With r2SCAN+DMFT at 600 K with a fixed double counting, paramagnetic, we obtain for TiPdSi (Pnma, no. 62) an Eg (DMFT, paramagnetic) of 0.0 eV, a DMFT mass enhancement of 1.20, a DMFT Sommerfeld coefficient per mole of formula units of 0.8 mJ/(mol K²), a largest equal-time local moment ⟨m_z²⟩^(1/2) from dynamical mean-field theory (DMFT) of 1.60 μB and a largest long-lived local moment along one axis in paramagnetic DMFT of 0.00 μB. With r2SCAN+DMFT at 600 K with a fixed double counting, paramagnetic, we obtain for Mn₃SnC (Pm3̄m, no. 221) an Eg (DMFT, paramagnetic) of 0.0 eV, a largest equal-time local moment ⟨m_z²⟩^(1/2) from dynamical mean-field theory (DMFT) of 2.90 μB and a largest long-lived local moment along one axis in paramagnetic DMFT of 2.35 μB.